bcc Fe [Im-3m] by LDA -> density of states within about 0.2 eV of the Fermi level 0.997 states/eV per atom, mean Fermi velocity 3.956 10⁵ m/s, spin polarisation near the Fermi level 45.16 %, largest spin moment on one atom 2.154 μB [observed: ordered moment 2.175 μB (α, for Fe, 300 K, spin moment)]
MgCd₂C₃N₆(010) surface [C2/m, No. 12], 10.3 Å thick by HSE06@PBE -> electron affinity 2.4 eV